At the DFT-PBE level, CdZn2TeSe2 [P3m1, trigonal] shows a directional harmonic mean hole mass ⟨1/m_h*⟩⁻¹ of 0.163 m0 and an excess enthalpy over a mechanical mixture of P3m1 CdZn2Se3 and P3m1 CdZn2Te3 of 11.65 meV per atom. According to DFT-PBE, the (110) facet of W2MoSi6 [Fmmm, orthorhombic] (5.9 Å thick layer) has a mean NN distance of 2.433 Å, a film thickness (nucleus to nucleus) of 5.481 Å and a minimum distance between any two atoms of 2.328 Å. At the DFT-PBE level, the Zn_Ni defect (site 3 of 3) in CuNiS2 [P3m1, trigonal] (1 of 9 replaced) shows a N(E) within ~0.4 eV of E_F of 0.494 states/eV per atom. At the DFT-HSE06 level, a sheet of TiS2 [P63/mmc] (2 layers) shows an E_vac − E_CBM of 5.77 eV. According to DFT-PBEsol, the (001) facet of MnP-type NiSi (11.3 Å thick layer) (remark: doubtful: it includes the strain energy of another functional's geometry) has a surface formation energy of 2.15 J m-2. According to DFT-HSE06, the Zr_Ti defect (site 2 of 2) in Ti5CoIn2N2 [I4/mmm, tetragonal] (5% Zr doping) (remark: not the ground state) has a net μ_spin per cell of 12.61 μB and a max. atomic spin moment m_s of 1.566 μB. At the DFT-PBE level, the (010) surface of NbWCN [Cm] (8.7 Å film) shows a N(E) within ~0.2 eV of E_F of 0.517 states/eV per atom. According to DFT-PBE, the (10-10) facet of anti-CdI2-type Ti2O [P-3m1, trigonal] (10.3 Å thick layer) has an E_vac − E_F of 3.60 eV. According to PET-MAD-S 1.6 (machine-learned potential), the (010) surface of VRuO4 [Cmmm] (13.3 Å film) has a surface formation energy of 0.67 J m-2. At the rev-vdW-DF2 level, a two-dimensional crystal of rhombohedral graphite (C) [R-3m, rhombohedral] (4-layer-thick film) shows a cleavage energy E_cl of 0.38 J m-2. According to DFT-PBE, TiTaGe2 [Amm2] has a S-wave velocity of the polycrystalline material of 2.160 km s⁻¹ and a θ_D^el of 283.4 K. According to DFT (LDA), the (010) facet of TaNbN2 [Imm2, orthorhombic] (5.7 Å thick layer) has a mean NN distance of 2.052 Å, a film thickness (nucleus to nucleus) of 4.124 Å and a minimum distance between any two atoms of 1.971 Å. At the SCAN level, SnPtSe4 [P-3m1, trigonal] shows a N(E) within ~0.4 eV of E_F of 0.161 states/eV per atom. At the DFT-PBE level, the Sb_Ge defect in GeSi7 [R3, rhombohedral] (1 of 4 replaced) shows a N(E) within ~0.4 eV of E_F of 0.186 states/eV per atom. At the DFT-PBE level, MnFeP2 [Pmn2_1, orthorhombic] shows a magnetic moment per atom of 0.23 μB/atom. According to SCAN, Sr2CrReO6 [Fm-3m] (remark: doubtful: it includes the strain energy of another functional's geometry) has a formation energy of -2.64 eV/atom.